DFT results

CrLiRb2H6 (space group P-3m1)
functional: mTASK
calculated band gap: 4.52 eV

AgGaSO (space group Pc), P1 order with 50% unlike pairs
functional: TASK
calculated band gap: 1.57 eV